Calculated properties

| compound | case | functional | remark | Y 3d5/2 chemical shift referenced to the substrate's own Y 3d5/2 line [eV] | initial-state contribution to the Y 3d5/2 core-level shift relative to the substrate peak [eV] | Y 3d5/2 XPS shift due to final-state effects, measured from the substrate's own peak [eV] |
|---|---|---|---|---|---|---|
| hydroxylated bixbyite Y2O3(111), with 3.1 bridging OH per nm² | surface Y atom (bonded to 5 O, and to O of the adsorbate; 1.5 Å below the adsorbate-free surface's top heavy atom) beside reacted acetylacetone (enol) (split into C5H7O2 (on Y) and H (on O)), coverage 0.52 per nm² | r²SCAN ΔSCF on r²SCAN+rVV10 geometries | its lab check passed, but had no case like this; other products may be lower; less sure for a transition metal in a compound | 0.41 | 0.44 | -0.03 |